Computed values

r²SCAN predicts that S on O's site next to interstitial N in monoclinic HfO2 (P21/c) (remark: S_O–N_i(-3) may not be converged; S_O–N_i can rearrange into a lower defect; N_i(-3) can rearrange into a lower defect; the host may rearrange around N_i(-3); N_i can rearrange into a lower defect; a level of S_O–N_i may be missing) has a binding energy (positive if they attract) (S_O(0) + N_i(-3) → S_O–N_i(-3)) of 0.42 eV.